DFT results

TiMo3Se2Te6 (P3m1), neutral selenium vacancy (VSe) (next to 3 Mo), 36-atom host supercell
functional: r2SCAN+rVV10
density of states within about 0.4 eV of the Fermi level: 0.346 states/eV per atom

ScTe (scandium monotelluride) (P63/mmc), selenium substituting for tellurium (SeTe) (site 2 of 2), 1 out of 16
functional: PET-MAD-S 1.6 (machine-learned potential)
substitution energy: -0.74 eV

NbWSi2C4 (P3m1)
functional: r2SCAN
density of states within about 0.4 eV of the Fermi level: 0.338 states/eV per atom

Ag8Ge (I4/mmm), (100) surface plane, 17.2-Å-thick slab
functional: BEEF-vdW
work function: 4.32 eV

HfSnS2Te2 (P2/m)
functional: rev-vdW-DF2
density of states within about 0.2 eV of the Fermi level: 0.243 states/eV per atom

Mg3Ir2PdIn3, slab cut parallel to the (10-10) plane, roughly 13 angstroms thick, using the ordered phase's crystallographic axes, outermost indium atoms replaced by gallium
functional: SOGGA
density of states within about 0.2 eV of the Fermi level: 0.397 states/eV per atom

NaTlSbCl6 (P312)
functional: r2SCAN
density of states within about 0.4 eV of the Fermi level: 0.289 states/eV per atom

MgCu2SiS2Te2 (Fmm2)
functional: PBEsol+D3(BJ)
formation energy: -0.45 eV per atom

ScRhCuAl (F-43m), (110) surface, 8.7 Å film
functional: LDA
density of states within about 0.2 eV of the Fermi level: 0.631 states/eV per atom

TaVPt6 (P4/mmm), neutral antisite tantalum on the platinum sublattice (Ta_Pt) (next to 8 Pt and 4 V), 32-atom host supercell
functional: PBEsol+DMFT
largest lasting moment of a d shell in the paramagnet: 2.121 μB
largest instantaneous moment of a d shell: 2.619 μB

orthorhombic magnesium germanium nitride (Pna21), silicon substituting for nitrogen (SiN) (site 2 of 2), 1 out of 16
functional: r2SCAN
net spin moment of the cell: 1 μB
largest spin moment on one atom: 0.280 μB

MnNiCu2 (I-4m2), (100) surface plane, 7.2-Å-thick slab
functional: HSE06
density of states within about 0.2 eV of the Fermi level: 0.294 states/eV per atom
spin polarisation near the Fermi level: -3.01 %
largest spin moment on one atom: 4.370 μB

Co2Ni2CuRu2 (Pm)
functional: r2SCAN
remark: doubtful
formation energy: 0.18 eV per atom

BaP10 (Cmc21), cesium substituting for barium (CsBa), 1 out of 6
functional: r2SCAN
lattice constant a: 6.500 Å
lattice constant b: 13.00 Å
lattice constant c: 12.14 Å
mean distance from the doped site to its 12 nearest neighbours: 3.667 Å
change in volume per atom: 1.494 %

Sr5Mg (R32), zirconium substituting for strontium (ZrSr) (next to 3 Mg and 9 Sr), 1 out of 20
functional: r2SCAN
lattice constant a: 7.031 Å
lattice constant c: 20.06 Å
mean distance from the doped site to its 12 nearest neighbours: 3.795 Å
change in volume per atom: -4.034 %

GdSeO3Cl (Pnma)
functional: PBEsol
magnetic moment: 1.17 μB per atom